Computed values

We ran optB86b-vdW on NbBiSn2O6 (P4/mmm, tetragonal) and found that its theoretical band gap Eg is 0.00 eV.

When rubidium iodide (Fm-3m, cubic) (with the lattice vectors of KI) is calculated with r2SCAN, the directionally averaged hole effective mass (harmonic mean) is 0.993 mₑ.

We ran PBE on Mo2HfSrP6 (Pma2, orthorhombic) (remark: doubtful: it includes the strain energy of another functional's geometry) and found that its E_form is -0.60 eV per atom.

We ran PBEsol on NaInB2C2 (P-3m1) (at 1.5 GPa) and found that its volume per atom is 10.7 Å³/atom.